Computed values

1. a shorted capacitor of polar (Pca21) ZrO2 (111) between Ru(0001) electrodes, 6 cation planes thick, hcp Ru strained to fit the film, abrupt single-domain model, polarization counted from cubic fluorite, with 1/2 O removed and 1/2 N added for each outermost cation at its top interface, polarized away from the top interface: r²SCAN+rVV10 (remark: not checked against measurements) ratio of the out-of-plane polarization in the middle of the film to that of the bulk 113 %